Calculations on the gas-phase reaction Si(CF3)Cl3 → SiCl3 + CF3 with r²SCAN-D4//PBE0-D3(BJ) yield a bond strength as the dissociation enthalpy at T = 298 K of 319.2 kJ mol⁻¹. Calculations on *CH3CH2CH3 → *CH3CH2CH2 + *H on C54-TiSi2(111) (Si-terminated) with rev-vdW-DF2 (remark: this method missed its lab check) yield an energy barrier for the surface reaction from the adsorbed initial state of 1.43 eV and a transition-state energy referenced to the vapor-phase reactant of 1.13 eV. With r²SCAN, we obtain for the asymmetric 57° intergranular boundary (6 -1 -5 -9)/(-2 5 -3 -11) in Ru (hcp) an area-normalised excess volume of 0.29 angstrom and a minimum Ru-Ru internuclear distance of 2.35 angstrom. With optB88-vdW//rev-vdW-DF2, we obtain for the reaction Mo((CH3)3CN)2Cl2* → Mo(CH3C(CH2)(CH3)N)((CH3)3CN)Cl2* + H* on Mo(110) precovered with 6.8 N per nm² (1.75 nm² of surface per periodic cell) (remark: the same calculation in rev-vdW-DF2 missed its lab check on clean surfaces' barriers; the surface itself rearranges; the layer rearranges into a higher form than its reference, and a lower one may exist) a reverse reaction barrier with respect to separately adsorbed products of 1.29 eV and a transition-state energy referenced to the vapor-phase reactant of -2.28 eV. With r²SCAN+rVV10, we obtain for the reaction GaCH3(g) → GaCH3* (adsorption of a growth species) on clean GaN(10-10) surface (cell cross-section 1.32 nm² parallel to the surface) (remark: not checked against measurements) a ΔE_ads (negative when energetically favorable) of -2.62 eV. Calculations on the aqueous conversion of [Sn(CH3N5)(OH)(H2O)2]⁺ (distorted seesaw, singlet, ligand bound by 1 ring N, protonated at ring N) to [Sn(CH2N5)(H2O)4]⁺ (square pyramidal, singlet, ligand bound by 1 ring N) (balanced by liquid water; ligand, in any protonation state: 5-aminotetrazolate) with PBE0-D3(BJ)/SMD//B3LYP-D4 with no outer waters (remark: not checked against measurements) yield a standard Gibbs free energy change at 25 °C of 32.5 kJ mol⁻¹. Calculations on a substitutional Sb impurity at the Si site in α-quartz silica (No. 154) (charge 0, spin 1/2, about C1 symmetry, nucleus: Si with 4 O at 1.60 to 1.63 Å, 3.08 Å from the atom with the most spin) with PBEsol on HSE06 geometries yield a net spin within the atom's Voronoi cell of 0.003 electrons. Calculations on an adlayer of CH3CH(CH2)CH3 on Al/Ni-terminated NiAl(110) (0.94 nm² cell) with optB88-vdW//rev-vdW-DF2 (remark: not checked against measurements; the surface itself rearranges; at best metastable in rev-vdW-DF2; a forced packing, past saturation) yield a ΔE_f per adsorbate at 7.5 nm^-2 vs. CH4(g) and H2(g), mean of 4.49 eV. With rev-vdW-DF2, we obtain for SiH3N(C(CH3)(NCH3))(CH3) adsorbed on Ru/Si-terminated CsCl-type RuSi(110) (remark: this method missed its lab check; some starts fell apart, so it may be short-lived) a ΔE_ads (negative for stable adsorption) of -2.29 eV and a formation energy ΔE_f with respect to gaseous CH4, NH3, SiH4 and H2 of 1.98 eV. With r²SCAN+rVV10, we obtain for zinc blende GaN co-doped with 33.3% Mg and 16.7% Ta on the cation sites (fully relaxed, single Ga24Mg16Ta8N48 SQS) (remark: not checked against measurements) an energy relative to the wurtzite phase of 62.5 meV per formula unit. With harmonic transition-state theory on rev-vdW-DF2, we obtain for N(CH3)2* dissociation to CH3NCH2* + H* at the (111) surface of iridium (remark: this method missed its lab check on barriers) a log10 k_f(200 °C) in s⁻¹ of 9.7, a log10 k_f(300 °C) in s⁻¹ of 10.3, a log10 k_f(400 °C) in s⁻¹ of 10.7 and a log10(k_rev/s⁻¹) at 300 °C, per site at unit coverages of 5.0. Calculations on platinum dialuminide (No. 225) (CaF2-type, under uniaxial tensile stress along [100]) with r²SCAN yield a relative change in volume ΔV/V_0 under 1% tensile strain of 0.2 %, a relative change in volume ΔV/V_0 under 2.5% tensile strain of 0.5 %, a relative change in volume ΔV/V_0 under 5% tensile strain of 1.0 % and a relative change in volume ΔV/V_0 under 7.5% tensile strain of 1.5 %. With HSE06 + transition-state theory with r²SCAN prefactors, we obtain for interstitial H in amorphous Ga-Zn oxide (Ga:Zn = 1:1) (mean over samples) (remark: a learned potential made the glass; the activation energy is too high, to judge by measurements) a lg(D / cm² s⁻¹) at 100 °C for q = +1 of -17.3, a lg(D / cm² s⁻¹) at 200 °C for q = +1 of -14.0, a lg(D / cm² s⁻¹) at 300 °C for q = +1 of -11.8 and a lg(D / cm² s⁻¹) at 400 °C for q = +1 of -10.2. Calculations on an In atom (bonded to 5 O; 2.90 Å from the defect) at interstitial H (charge +1; as a hydroxyl; nearest metals Ga at 2.5 Å, In at 2.6 Å, In at 2.6 Å, Zn at 2.8 Å and In at 2.9 Å) in amorphous In-Ga-Zn oxide (In:Ga:Zn = 2:1:1) with HSE06 on r²SCAN geometries (remark: such values missed their lab check, which had only other elements; a learned potential made the glass) yield a ¹¹⁵In quadrupole coupling C_Q (eQV_zz/h) of 167 MHz. With HSE06 on r²SCAN geometries, we obtain for an O atom (bonded to 1 In, 1 Ga and 2 Zn at 1.87 to 2.19 Å) in amorphous InGaZnO4 generated with a cooling rate of 270 K/ps (quenched structure 3, no defects) (remark: such values missed their lab check; a learned potential made the glass) a ¹⁷O quadrupole coupling C_Q (eQV_zz/h) of -2.14 MHz. With r²SCAN+rVV10, we obtain for a free-standing rock-salt (Fm-3m) MgO(100) slab with 8 cation layers (2×2 cell, with 1 × (3 O replaced by 2 N) on each face per 35 Å² cell) (remark: not checked against measurements; the k-mesh can miss a band edge) an electron affinity (EA) based on the bulk conduction band edge, averaged over the top and bottom surfaces of 0.86 eV. Calculations on the C_i–P_Cu defect pair in copper (No. 225) (separated by 3.37 Å, 3 host atoms adjacent to both, 6 Cu around C, 108-site supercell) with r²SCAN yield a change in relaxation volume upon pair formation of 0.8 Å3, a maximum host-atom displacement of 0.15 angstrom, a partial charge on carbon from Bader analysis of -0.95 e, a shortest carbon-copper distance of 1.89 angstrom, a partial charge on phosphorus from Bader analysis of -0.54 e and a shortest phosphorus-copper distance of 2.40 angstrom. With scalar-relativistic r²SCAN, we obtain for a two-atom system of uncharged As and Re in free space (lowest-lying electronic state obtained) an E(HOMO) at a distance of 1.4 Å of -4.90 eV, an E(HOMO) at a distance of 1.5 Å of -5.25 eV, an E(HOMO) at a distance of 1.6 Å of -5.36 eV, an E(HOMO) at a distance of 1.8 Å of -5.39 eV, an E(HOMO) at a distance of 2 Å of -4.60 eV and an E(HOMO) at a distance of 2.2 Å of -4.55 eV. Calculations on gaseous CFCl2Br (name: bromodichlorofluoromethane) with ωB97X-D3(BJ) yield a ZPVE of 0.300 eV, a lowest harmonic vibrational wavenumber of 207 1/cm and a highest vibrational frequency in the harmonic approximation of 1116 1/cm. With LAK on r²SCAN geometries, we obtain for rhombohedral InGaZnO4 (R3m) with Mg substituting for 25% of the Zn (3.1×10²¹ dopants per cm³) (gallium and zinc occupying different crystal layers, neutral dopant superlattice, r2SCAN cell parameters of the undoped host, SOC excluded) (remark: the same calculation in HSE06 missed its lab check) a calculated doped-minus-undoped band gap difference using the host-like band edges of 0.257 eV. With LDA + Kubo-Greenwood on PBEsol geometries, we obtain for Rh lattice sites left vacant at random in rhodium aluminide (No. 221) (mean over directions with stationary atoms, defect-to-lattice-site ratio 11.8:100, or 24% of the rhodium positions) (remark: not checked against measurements) a residual resistivity ρ_0 of 99.6 μΩ cm and a specific residual resistivity of the defects ρ_0/c of 8.4 μΩ cm per % of sites. With r²SCAN+rVV10, we obtain for dimethylbis(methylcyclopentadienyl)hafnium adsorbed on a full inhibitor layer of acetic acid (bound by AcOH + NH2* → C2H3O2* + NH3; 4.3 per nm²) on amorphous Si3N4 with 4.3 NH2 and 4.3 NH per nm² (1.16 nm² cell) (remark: one patch of a glass that a learned potential made; the slab has a lower form) a d(H_mol···O_inh), shortest of 2.40 angstrom, a precursor Hf height above the top non-hydrogen atom of the undisturbed layer of 2.1 angstrom and a net QTAIM (Bader) charge of the adsorbed species of 0.02 e. Calculations on a substitutional Sn impurity at the Si site in sinoite (disilicon dinitride oxide) (N↑ − N↓ equivalent to 0 μB at q = 0 and 1 μB at q = -1) with HISS (remark: one charge is never the lowest (negative U)) yield a total mass-weighted distortion ΔQ (0/-1) of 4.68 amu^½ Å and a largest atomic displacement between the 0 and -1 charge states of 0.61 angstrom. With r²SCAN+rVV10, we obtain for (La + Cl)-doped rutile TiO2 (8-f.u. cell, 1 Ti replaced with La, 1 O replaced with Cl) (most stable configuration found, fully relaxed cell, orthorhombic Imm2) (remark: not checked against measurements) a ⟨Ti–X⟩ bond length of 1.915 angstrom, a minimum Ti bond distance d_min of 1.745 angstrom, an ECN of Ti of 5, a max. Ti displacement from ideal site of 0.58 angstrom, a ⟨La–X⟩ bond length of 2.377 angstrom and a minimum La bond distance d_min of 2.312 angstrom.